Calculated properties

formula; symmetry; system; theory; result
ordered Ta0.5Nb0.5C; #123; -; DFT (PBEsol); incompressibility 334 GPa
GeBi2I2; #166; +2.4% equibiaxial strain in (0001); PBE+D3(BJ); mean atomic volume 34 Å³ per atom
Ga7As6Sb; #119; under biaxial strain of +1.6% in the (001) plane, other dimensions fixed; GFN1-xTB (tight binding); "E_strained − E_unstrained 4.743 meV per atom; mean in-plane stress σ_∥ (positive = tensile) 1.837 GPa"
Hg3ZnSe2TeS; #6; -2% equibiaxial strain in (001); DFT (PBEsol); strain component in the direction normal to (001) 1.783 %